gallium arsenide, Vac_As-Vac_Ga, charge -1, spin 1/2, about Cs symmetry, nucleus: As with 4 Ga at 2.44 to 2.49 Å, 2.47 Å from the atom with the most spin, mean of 2 alike
functional: HSE
remark: this charge is never the stable one; the isotropic part lacks core polarization; in a test radical the isotropic part was over 25% off the all-electron value
Fermi contact hyperfine constant of ⁷⁵As: 42.8 MHz
⁷⁵As anisotropic hyperfine constant b (A∥ = a + 2b): 13.0 MHz